Calculated properties

Task: estimate the DSH result for Li3NbS3Te (R3m).
Answer: calculated smallest direct gap 4.617 eV

Q: What does DFT-HSE06 give for Ge5C3 (I-42m)?
A: The calculated smallest direct gap is 0.963 eV.

Q: What does AM05 give for HgPbF6 (R-3) (in the unit cell of HgSnF6)?
A: The calculated smallest direct gap is 1.334 eV.

Q: What does DFT-HSE06 give for TiSi5C6 (P3m1)?
A: The calculated smallest direct gap is 2.314 eV and the hole mass (harmonic mean over directions) is 0.727 m_e.

Task: estimate the DFT-HSE06 result for Ag2PbSe2O8 (R-3m).
Answer: calculated smallest direct gap 3.985 eV

Q: What does HSE12s give for CsScC2S6 (R-3)?
A: The calculated smallest direct gap is 2.292 eV.

Task: estimate the optB88-vdW result for MoSiGe (P3212) (at 3 GPa) (remark: doubtful: the gap is so narrow that the bands may be crossed or inverted).
Answer: calculated smallest direct gap 0.359 eV

Task: estimate the HSE06+D3(BJ) result for Hf2TiSSe5 (Cm).
Answer: calculated smallest direct gap 0.606 eV